We ran r²SCAN on BaC₂ (C2/c) and found that its mean distance from the Ba site to its 10 nearest neighbours is 3.155 Å.